First-principles data

Compound	Space group	Theory	Hole mass (harmonic mean over directions) [m_e]
TiHfO4	Cmmm	DFT (PBEsol)	1.988